compound; symmetry; functional; result
LaBiSc2O6; P-3m1; PBE; formation energy per atom -2.89 eV/atom
Cs2Au2I3Cl3; Fmm2; HSE06@PBE; calculated E_gap 1.06 eV